DFT results

MnCoGa (I4mm) by r2SCAN meta-GGA => total magnetic moment per atom 1.67 Bohr magnetons per atom
Co<sub>3</sub>Bi<sub>2</sub>Se<sub>2</sub> (C2/m) by r2SCAN+rVV10 => total magnetic moment per atom 0.00 Bohr magnetons per atom
Cs<sub>3</sub>CaCe<sub>2</sub>S<sub>6</sub> (C2/m) by r2SCAN+rVV10 => total magnetic moment per atom 0.00 Bohr magnetons per atom
Sr<sub>2</sub>VMoO<sub>6</sub> (Cmmm) by r2SCAN+U => total magnetic moment per atom 0.00 Bohr magnetons per atom
Na2AcPuSe4 (P2/m) by r2SCAN+rVV10 => total magnetic moment per atom 0.62 Bohr magnetons per atom
Ba<sub>8</sub>InGa<sub>2</sub> (C2/m) by r2SCAN meta-GGA => total magnetic moment per atom 0.09 Bohr magnetons per atom
orthorhombic Mn2CeB6 (Immm, no. 71) by r2SCAN meta-GGA => total magnetic moment per atom 0.00 Bohr magnetons per atom
Cu2ZnF6 (Pnnm) by r2SCAN+U => total magnetic moment per atom 0.00 Bohr magnetons per atom
Cu2Mn3O8 (C2/m) by r2SCAN+U => total magnetic moment per atom 0.00 Bohr magnetons per atom
U5Ge4 (P63/mcm) by r2SCAN meta-GGA => total magnetic moment per atom 1.66 Bohr magnetons per atom
Sc<sub>6</sub>MgCo<sub>2</sub> (Immm) by r2SCAN meta-GGA => total magnetic moment per atom 0.00 Bohr magnetons per atom
BaNi<sub>3</sub>FeO<sub>8</sub> (C2/m) by r2SCAN+U => total magnetic moment per atom 0.00 Bohr magnetons per atom